Pd₂GeO₆ (No. 12), 2D form, 3 layers; HSE06+D3(BJ); ionization potential: 9.26 eV
Sr₂Zn₄Ga₃Ge (No. 21), neutral Zn on the Ga site (Zn_Ga) (5-fold site), 30-atom cell, from the pure elements; PET-OMAD-S (machine-learned potential); ΔEf: 0.43 eV
MgSiO3 post-perovskite (Cmcm), Sb substituting for Mg, 1 in 12; PBEsol; net μ_spin per cell: 1 μB; highest spin moment of any atom: 0.196 μB
SrCuIn₃ (No. 107), (100) slab, 6.7 Å film; HSE06; DOS within ~0.2 eV of EF: 0.466 states/eV per atom
ordered Pb₄Se₁.₅S₁.₅ (No. 12); PBEsol (remark: doubtful: the cell and its end members may not have kept one structure); mixing enthalpy with respect to R3̄m Pb₄S₃ and R3̄m Pb₄Se₃: 3.135 meV per atom
Zn₈S₃Se₄Te (No. 156), In-on-Zn substitution (In_Zn) (site 2 of 8), 1 in 24; r2SCAN; computed widest gap in the density of states around EF: 0.503 eV; computed E_LUMO − E_HOMO: 0.000 eV
Cr₃Co (No. 63); PBEsol (remark: doubtful); wavenumber of the lowest-lying optical phonon at the Brillouin zone centre (negative if imaginary): 171.8 cm^-1
Ir₂Co₄Pt (No. 5); vdW-DF2; DOS within ~0.4 eV of EF: 1.488 states/eV per atom; spin polarization near EF: -15.46 %; highest spin moment of any atom: 1.558 μB
ordered Mg₀.₇₅Cd₀.₂₅Te (No. 115), Se-on-Te substitution (Se_Te) (next to 2 Cd and 2 Mg), 1 in 16; r2SCAN; substitution energy: -0.51 eV
monoclinic BaIrO3 (C2/m), Cl substituting for O (site 1 of 6), 1 in 18; GAM; DOS within ~0.4 eV of EF: 0.465 states/eV per atom; spin polarization near EF: -13.83 %; net μ_spin per cell: 2.107 μB; highest spin moment of any atom: 0.500 μB
YMn₆Sn₆ (Y166) (No. 191), Fe-on-Mn substitution (Fe_Mn), 1 in 18; MACE-MPA-0 (machine-learned potential); substitution energy: 0.16 eV
V₂CdBr₆, neutral Br vacancy (Vac_Br) (next to 3 V) in a sheet, 27-atom cell; HISS (remark: not the ground state); ionization potential: 5.02 eV
Cu₇In₆ (No. 166), (101̄1) slab, 8.9 Å film; PBEsol; work function Φ: 4.26 eV
MgLaPdAg (No. 160), (112̄0) slab, 7.0 Å film; PBEsol; DOS within ~0.2 eV of EF: 0.516 states/eV per atom
TaNb₂Mo₃ (No. 51), (100) slab, 9.1 Å film; r2SCAN; mean distance to the closest neighbouring atom: 2.722 Å; slab thickness between the outermost nuclei: 6.985 Å; closest atom–atom distance: 2.680 Å
La₂AuZn₄Al₃ (No. 115), Cd-on-Al substitution (Cd_Al) (5-fold site), 1 in 12; r²SCAN+SOC; DOS within ~0.4 eV of EF: 0.457 states/eV per atom